DFT results

According to LAK on r2SCAN geometries, InAlP2 (P-4m2) with Si on 6.25% of the P sites (1.4×10²¹ cm⁻³) (ordered alloy, periodic array of neutral dopants, at the undoped r2SCAN lattice, no spin-orbit coupling) (remark: not checked against measurements) has an E_VBM − EF of the pure host at equal hole concentration with a homogeneous compensating background charge of 0.279 eV.
At the r2SCAN level, GaAlAs2 (P-4m2) with Si on 1.56% of the As sites (3.4×10²⁰ cm⁻³) (ordered alloy, periodic array of neutral dopants, at the undoped r2SCAN lattice, no spin-orbit coupling) (remark: not checked against measurements) shows an E_VBM − EF of the pure host at equal hole concentration with a homogeneous compensating background charge of 0.121 eV.